Simulation summary

intergranular diffusion of Cu along the Σ5 (001) twist grain boundary of fcc Ir
functional: RPBE
remark: the same calculation in r2SCAN missed its lab check
segregation energy from its most stable site in bulk Ir (negative if bound): -0.25 eV